Simulation summary

[PBE] AlScIn2N4 [Pm]: ⟨d⟩ from the Sc site to its 4 NNs = 2.132 Å
[PBE] Sc2InN3 [C2/m]: ⟨d⟩ from the Sc site to its 4 NNs = 2.171 Å
[PBEsol] Sc2Ga3Al3N8 [Pm]: ⟨d⟩ from the Sc site to its 4 NNs = 2.041 Å
[PBE] AlGa4ScN6 [Cm]: ⟨d⟩ from the Sc site to its 4 NNs = 2.094 Å